Computed values

| compound | space group | functional | remark | result |
|---|---|---|---|---|
| rhombohedral Ta₄NbC₅ | No. 166 | r2SCAN meta-GGA | - | magnetic moment 0.00 μB/atom |
| Ba2CuFeO5 | Pmc21 | r2SCAN+U | the magnetic order is undecided | site magnetic moment (max.) 3.45 μ_B; J_s 0.39 T; magnitude of the spin polarization at the Fermi level 37 %; FM stabilisation energy against the most favourable competing order 2 meV per magnetic atom |
| ZrO2: monoclinic ZrO2 with 2 O, 1 Si and 1 H added, and 1 Zr removed, in charge state −1, structure 015c2c | - | PBEsol | - | energy relative to the initial configuration -1.74 eV |
| monoclinic YBiSnTe₄ | No. 11 | r2SCAN+rVV10 | - | mean atomic volume 35.7 Å³/atom |